r2SCAN predicts that Gd2W3O12 (gadolinium tungstate) (Pbcn, #60) has a mean atomic volume of 22 Å³ per atom.
HSE06 gives monoclinic samarium molybdate (remark: 4f moments left out) a magnetization M of 0.0 μ_B/atom.
r2SCAN gives NbAsO4 (P21/c, #14) an incompressibility of 62 GPa.
r2SCAN gives Ga3AsS3 (Pmn21) a calculated density of 4.00 g/cc, a formation energy ΔE_cp relative to the most competing phases of 20 meV/atom and a crystal binding energy relative to isolated atoms of 3.58 eV per atom.
r2SCAN predicts that the (104) surface of Co3Ir3Al2 (P4/mmm) has an E_vac − E_F of 5.0 eV.
HSEsol gives Ba8AgBi8Cl39 (P2, #3) a magnetization M of 0.0 μ_B/atom.
r²SCAN+rVV10 gives CsRbC2O4 (P21/c, #14) a hole polaron level above the VBM of 3.00 eV and an E_ST (hole) of 1.27 eV.
r²SCAN+rVV10 predicts that the (010) surface of Ta3SiTe6 (Pnma) has an E_vac − E_F of 4.8 eV.
r2SCAN predicts that the (110) Ti5Te4 surface (I4/m, #87) (slab: large) has a DFT-r2SCAN adsorption energy of atomic hydrogen of 0.44 eV, a DFT-r2SCAN adsorption energy of atomic nitrogen of 0.41 eV and an E_ads(H) − E_ads(N) (r2SCAN) of 0.03 eV.
r2SCAN gives Al2VO4(PO4) (C2, #5) a G of 21 GPa and an elastic modulus of 32 GPa.
r2SCAN predicts that BaNbO3 (P63/mmc, #194) has a magnetization M of 0.0 μ_B/atom.
r²SCAN+rVV10 predicts that Hg2Mo3Br8 (P-1, #2) has a magnetization M of 0.0 μ_B/atom.
r²SCAN+rVV10 gives PbTiSnO6 (P42nm, #102) a mean atomic volume of 12 Å³ per atom.
r2SCAN predicts that BaTcO3 (Pm-3m, #221) has a calculated density of 7.14 g/cc, a formation energy ΔE_cp relative to the most competing phases of -69 meV/atom and a crystal binding energy relative to isolated atoms of 5.78 eV per atom.
HSE06 gives BaCaCuH5 (Ama2) a calculated band-gap energy of 3.0 eV.
r2SCAN gives the (11-20) Fe3CoSi4 surface (R3, #146) a γ_surf of 2.2 J/m^2.
PBEsol gives RhPdZnBi (Cmcm) a ΔH_f of -0.3 eV per atom.
HSE06 predicts that LiGeS (R-3m, #166) has a calculated minimum direct band gap of 0.58 eV and a calculated SOC-corrected band gap of 0.50 eV.
HSE06 predicts that Ba10V6O25 (P-6, #174) has a ΔH_f of -3.0 eV per atom.
r2SCAN gives PbB2O4 (lead metaborate) (Ama2, #40) a mean atomic volume of 10 Å³ per atom.
r2SCAN gives the (10-11) TiBeSi surface (P63/mmc, #194) a γ_surf of 2.2 J/m^2.
PBEsol gives ScTaW2C4 (P63mc, #186) a calculated density of 12.40 g/cc, a formation energy ΔE_cp relative to the most competing phases of 37 meV/atom and a N(E_F) of 0.19 per eV per atom.
r2SCAN predicts that Gd(CN2)F (Pnma, #62) has a calculated band-gap energy of 3.4 eV.
r2SCAN predicts that Sr7Y5Os4O24 (P1, #1) has a mean atomic volume of 14 Å³ per atom.
r2SCAN predicts that the (114) Zn3CoSe4 surface (P-4m2, #115) has a γ_surf of 0.5 J/m^2.
r²SCAN+U gives the (10-1) surface of Li2FeAlO4 (P2/m) a γ_surf of 1.0 J/m^2.
r2SCAN gives CaTiN2 (I-42d, #122) a ΔH_f of -1.6 eV per atom.
r2SCAN predicts that the point defect V_O[0] in NaSr5Mn6O18 (Cmc21, #36) has a change in net magnetic moment per vacancy of -1.03 Bohr magnetons.
r2SCAN predicts that the (011) face of Ni3B (trinickel boride) (Pnma, #62) (spin-restricted) has a γ_surf of 2.5 J/m^2.
r2SCAN gives TiMn2Co4Sb3 (P3m1, #156) a calculated density of 8.27 g/cc, a formation energy ΔE_cp relative to the most competing phases of 39 meV/atom, a crystal binding energy relative to isolated atoms of 4.05 eV per atom and a N(E_F) of 0.29 per eV per atom.
r²SCAN, against HSE06's band edges gives the point defect H_i in ZnAlSbTe (R3m, #160) a donor ionization energy ΔE_D from the conduction band edge of 1.08 eV, an energy of the defect's acceptor level (E_VBM = 0) of 0.92 eV, an energy separation between the deepest defect level and the nearest band edge of 0.92 eV and a ΔE_form(H_i, q = +1, E_F = E_VBM) for a H2 gas reservoir of 1.02 eV.
HSE06 predicts that K3LiMg4Te4Cl4 (P-43m, #215) has a calculated band-gap energy of 4.0 eV.